Calculated properties

With DFT (PBEsol), we obtain for Ga₂GeS (I-42d) a GH of 34.63 GPa, an E_VRH of 87.58 GPa, an elastic stiffness c11 of 91.14 GPa, an elastic stiffness c12 of 50.05 GPa and an elastic stiffness c13 of 45.02 GPa.

Calculations on Mg5SSeTe3 (R3m) (+1.6% uniaxial strain along [0001]) with r2SCAN meta-GGA yield an E_strained − E_unstrained of 1.421 meV/atom and a σ (uniaxial, tension positive) of 0.964 GPa.

With OFR2, we obtain for Hf₃Sc₃Ru₄Ga₂ (I4/mmm) an atomic volume of 16.9 Å^3/atom.

Calculations on SrSiSn₃ (Fmm2) with SOGGA11 yield a ΔEf of -0.34 eV atom⁻¹.

With HSE06 hybrid DFT, we obtain for SrMgCu₂Zn₂ (P-3m1) (in the SrMgAu₂Zn₂ lattice) a lowest Γ-point phonon frequency excluding acoustic modes (imaginary reported as negative) of 69.28 cm-1.

With r2SCAN+rVV10, we obtain for WMo3S6Te2 (P3m1) (-1.2% biaxial strain in the (0001) plane) a perpendicular strain ε⊥ along the (0001) normal of 0.534 %.

With SevenNet-l3i5 (machine-learned potential), we obtain for WGe₂ (I4/mmm) ((001) in-plane biaxial strain of +2%, no out-of-plane cell relaxation) an E_strained − E_unstrained of 13.57 meV/atom and an avg. in-plane stress (+ = tension) of 6.705 GPa.

With r2SCAN meta-GGA, we obtain for Zr₂VGaN (Cmc2₁) a density of states within about 0.4 eV of the Fermi energy of 0.558 states/eV per atom, a maximum phonon frequency at Γ (simulation cell) of 572.7 cm-1 and a formation energy referenced to the Cmcm phases of Zr₃GaN and V₃GaN of 95.24 meV/atom.

Calculations on ordered YCo₂Si₀.₅Ge₀.₅As (Amm2) with HSE06 hybrid DFT yield an atomic volume of 15.4 Å^3/atom.

Calculations on HfSn₃Zr₄P₂ (Fmmm) with r2SCAN meta-GGA (remark: without LO-TO splitting) yield a highest phonon wavenumber at q = 0 (without LO–TO splitting) of 499 cm-1.

Calculations on LiC₂S₂ (C2/m) with vdW-DF3-opt1 (remark: without LO-TO splitting) yield a highest phonon wavenumber at q = 0 (without LO–TO splitting) of 1463 cm-1.

Calculations on ZrSnPt₃Se₁₀ (P3m1) (under 3 GPa pressure) with r2SCAN+D3(BJ) yield a lowest Γ-point phonon frequency excluding acoustic modes (imaginary reported as negative) of 23.65 cm-1.

With r2SCAN0, we obtain for Rb₄AuI₃ (Cmmm) a computed energy band gap of 4.78 eV.

Calculations on HfZrCrN₃ (C2) with HSE06 hybrid DFT yield a computed energy band gap of 0.00 eV.

With DFT (PBEsol), we obtain for BaMg₃La₂ (P4/mmm) an elastic stiffness c33 of 39.89 GPa, an elastic stiffness c44 of 29.13 GPa, a Drude plasma energy ħω_p averaged over directions of 2.996 eV, a ħω_p,ab of 3.085 eV, a free-carrier plasma energy in the c direction of 2.809 eV and a ⟨ρλ⟩ (orientational average) of 19.44 10⁻¹⁶ Ω m².

Calculations on layered LiCoO₂ (R-3m) (+1.2% strain applied along the [1-100] axis) with PBEsol+U yield a computed Eg^dir of 2.883 eV.

Calculations on ordered Y₂In₁.₅Ga₀.₅Se (Pm) (+2.4% strain applied along the [010] axis) with r2SCAN meta-GGA yield an atomic volume of 25.3 Å^3/atom.

Calculations on Zr4Ti4SiGe3 (I4mm) with r2SCAN meta-GGA yield a ΔEf of -0.82 eV atom⁻¹.

Calculations on CuSn2Sb (R-3m) with DFT (PBEsol) (remark: doubtful) yield a ħω_p,ab of 7.825 eV.

With DFT-LDA, we obtain for TaNi (P4/nmm) ((001) in-plane biaxial strain of +1.5%, no out-of-plane cell relaxation) a density of states within about 0.2 eV of the Fermi energy of 0.579 states/eV per atom, an avg. Fermi velocity vF of 4.287 10⁵ m/s, an E_strained − E_unstrained of 9.851 meV/atom and an avg. in-plane stress (+ = tension) of 7.425 GPa.

With DFT (PBEsol), we obtain for AlInTeS5 (P1) an atomic volume of 25.2 Å^3/atom.

Calculations on Ti₄FeS₄ (I4/m) with HSE06 hybrid DFT yield a density of states within about 0.4 eV of the Fermi energy of 0.329 states/eV per atom, a spin polarization near EF of 2.71 % and a maximum site-projected spin moment of 2.757 Bohr magnetons.

With DFT (PBEsol), we obtain for 2H-YCuO₂ (+0.8% strain applied along the [0001] axis) an εs of 11.1.

Calculations on AgFeI₄ (I-4) with MACE-MPA-0 (machine-learned potential) (remark: not the ground state; without LO-TO splitting) yield a highest phonon wavenumber at q = 0 (without LO–TO splitting) of 204 cm-1.

With DFT-LDA, we obtain for Y₃RhZn₂ (P4/mmm) a density of states within about 0.2 eV of the Fermi energy of 0.735 states/eV per atom.

With r2SCAN+D3(BJ), we obtain for ordered HfSe₁.₅Te₀.₅ (Cm) (under 2 GPa pressure) a lattice constant a of 13.99 Å, a unit-cell parameter b of 3.765 Å, a lattice constant c of 6.516 Å, a density ρ of 7.888 g/cm^3, a mean NN distance of 2.683 Å and a shortest bond length from Se to its first coordination sphere of 2.638 Å.

With AM05, we obtain for AlB₃N₃Sb (Cm) a density of states within about 0.2 eV of the Fermi energy of 0.112 states/eV per atom.

Calculations on ordered Mg₀.₄Zn₀.₆Se₀.₈Te₀.₂ (R3m) with HSE06 hybrid DFT yield a lowest Γ-point phonon frequency excluding acoustic modes (imaginary reported as negative) of 29.50 cm-1.

Calculations on ordered In₀.₅Al₀.₅P₀.₅Sb₀.₅ (R3m) ((0001) plane strained biaxially by -1.2%) with DFT (PBEsol) yield a density of states within about 0.2 eV of the Fermi energy of 0.109 states/eV per atom, an E_strained − E_unstrained of 2.731 meV/atom and an avg. in-plane stress (+ = tension) of -1.286 GPa.

With DFT-LDA, we obtain for L12 PtPd₃ ((001) plane strained biaxially by -1%) a density of states within about 0.2 eV of the Fermi energy of 1.918 states/eV per atom, an E_strained − E_unstrained of 1.398 meV/atom and an avg. in-plane stress (+ = tension) of -2.226 GPa.

Calculations on TiAuAl₂ (P4/mmm) with BLYP yield a lowest Γ-point phonon frequency excluding acoustic modes (imaginary reported as negative) of 100.8 cm-1.

Calculations on Y₂O₂Se (P-3m1) with DFT (PBEsol) yield an atomic volume of 16.9 Å^3/atom.